{"formula": "PtAgCu2", "sg": "P2/m", "case": "biaxially strained by -1% in the (001) plane", "xc": "PBEsol", "cell parameter a [Å]": 4.457, "unit cell dimension b [Å]": 2.737, "unit-cell edge length c [Å]": 4.766, "ρ [g/cm3]": 13.06, "⟨dNN⟩ [Å]": 2.615, "smallest first-neighbour distance of platinum [Å]": 2.615}
{"formula": "WMoS2Te2", "sg": "P3m1", "xc": "PBE+D3(BJ)", "cell parameter a [Å]": 3.313, "unit-cell edge length c [Å]": 25.83, "ρ [g/cm3]": 8.105, "⟨dNN⟩ [Å]": 2.543, "smallest first-neighbour distance of sulfur [Å]": 2.417, "longest S bond length in the first coordination shell [Å]": 2.443}
{"formula": "SnWO5", "sg": "Pmn21", "xc": "PBEsol", "cell parameter a [Å]": 3.797, "unit cell dimension b [Å]": 3.858, "unit-cell edge length c [Å]": 13.45, "ρ [g/cm3]": 6.446, "⟨dNN⟩ [Å]": 1.887}
{"formula": "mu-Mo6Co7", "case": "biaxially strained by -0.8% in the (0001) plane", "lab value": "unstrained Mo6Co7 (D8_5, R-3m): a = 4.761, c = 25.58 Å", "xc": "PBEsol", "cell parameter a [Å]": 4.650, "unit-cell edge length c [Å]": 25.25, "ρ [g/cm3]": 10.41, "⟨dNN⟩ [Å]": 2.440, "smallest first-neighbour distance of molybdenum [Å]": 2.495, "longest Mo bond length in the first coordination shell [Å]": 2.974}
{"formula": "CsRbPtI6", "sg": "F-43m", "case": "biaxially strained by -0.8% in the (111) plane", "xc": "r²SCAN", "cell parameter a [Å]": 11.43, "ρ [g/cm3]": 5.227, "⟨dNN⟩ [Å]": 2.992, "smallest first-neighbour distance of platinum [Å]": 2.696, "longest Pt bond length in the first coordination shell [Å]": 2.696, "lattice strain perpendicular to the (111) planes [%]": 0.464}
{"formula": "Cd3ZnSe4", "sg": "P3m1", "xc": "PBEsol", "cell parameter a [Å]": 4.216, "unit-cell edge length c [Å]": 13.90, "ρ [g/cm3]": 5.575, "⟨dNN⟩ [Å]": 2.563, "smallest first-neighbour distance of zinc [Å]": 2.447, "longest Zn bond length in the first coordination shell [Å]": 2.530}
{"formula": "Sr2ZrSnO6", "sg": "C2/m", "xc": "PBE", "cell parameter a [Å]": 10.06, "unit cell dimension b [Å]": 5.831, "unit-cell edge length c [Å]": 5.848, "ρ [g/cm3]": 5.713, "⟨dNN⟩ [Å]": 2.178, "β (conventional cell) [°]": 125.4}
{"formula": "Cd4S2SeTe", "sg": "P3m1", "xc": "PBEsol", "cell parameter a [Å]": 4.281, "unit-cell edge length c [Å]": 14.04, "ρ [g/cm3]": 5.367, "⟨dNN⟩ [Å]": 2.577, "smallest first-neighbour distance of selenium [Å]": 2.629, "longest Se bond length in the first coordination shell [Å]": 2.645}
{"formula": "MoSTe", "sg": "P3m1", "case": "+2.4% biaxial strain in the (0001) plane", "xc": "PBE+D3(BJ)", "cell parameter a [Å]": 3.400, "unit-cell edge length c [Å]": 25.46, "ρ [g/cm3]": 6.663, "⟨dNN⟩ [Å]": 2.555, "smallest first-neighbour distance of molybdenum [Å]": 2.432, "longest Mo bond length in the first coordination shell [Å]": 2.724}
{"formula": "Ni2In-type MnNiGe", "case": "under uniaxial strain of -3% in the [1-100] direction", "lab value": "unstrained MnNiGe (Ni2In type, P63/mmc): a = 4.066, c = 5.392 Å", "xc": "PBE", "cell parameter a [Å]": 4.006, "unit-cell edge length c [Å]": 5.287, "ρ [g/cm3]": 8.246, "⟨dNN⟩ [Å]": 2.418, "smallest first-neighbour distance of germanium [Å]": 2.314, "longest Ge bond length in the first coordination shell [Å]": 2.714}
{"formula": "W3VS7Se", "sg": "P3m1", "case": "biaxially strained by -2% in the (0001) plane", "xc": "PBE+D3(BJ)", "cell parameter a [Å]": 3.104, "unit-cell edge length c [Å]": 24.23, "ρ [g/cm3]": 7.442, "⟨dNN⟩ [Å]": 2.389, "smallest first-neighbour distance of selenium [Å]": 2.517, "longest Se bond length in the first coordination shell [Å]": 2.517}
{"formula": "Co2NiSi6", "sg": "P-3m1", "xc": "PBE", "cell parameter a [Å]": 3.793, "unit-cell edge length c [Å]": 9.339, "ρ [g/cm3]": 4.924, "⟨dNN⟩ [Å]": 2.305, "smallest first-neighbour distance of silicon [Å]": 2.285, "longest Si bond length in the first coordination shell [Å]": 2.691}
{"formula": "NbWSi2", "sg": "Pmmm", "case": "at 3 gigapascals", "xc": "r²SCAN", "cell parameter a [Å]": 3.366, "unit cell dimension b [Å]": 3.846, "unit-cell edge length c [Å]": 4.549, "ρ [g/cm3]": 9.388, "⟨dNN⟩ [Å]": 2.555, "mean Nb-site bond distance (CN = 12) [Å]": 2.788}
{"formula": "BaZrPt4", "sg": "F-43m", "xc": "PBEsol", "cell parameter a [Å]": 7.676, "ρ [g/cm3]": 14.81, "⟨dNN⟩ [Å]": 2.865}
{"formula": "RbSrLaTeO6", "sg": "F-43m", "xc": "PBE", "cell parameter a [Å]": 8.623, "ρ [g/cm3]": 5.549, "⟨dNN⟩ [Å]": 2.217, "smallest first-neighbour distance of oxygen [Å]": 1.957, "longest O bond length in the first coordination shell [Å]": 1.957}
{"formula": "BaNi2GeSn", "sg": "I4mm", "xc": "PBE", "cell parameter a [Å]": 4.400, "unit-cell edge length c [Å]": 11.49, "ρ [g/cm3]": 6.659, "⟨dNN⟩ [Å]": 2.625, "smallest first-neighbour distance of barium [Å]": 3.470, "longest Ba bond length in the first coordination shell [Å]": 4.400}